First-principles data

pyrite-type SnO2(111) slab / r²SCAN+rVV10 / surface energy 1.56 J m-2
CuAl2-type Ta2Ni (I4/mcm), (001) surface, no spin / r2SCAN / surface energy 2.95 J m-2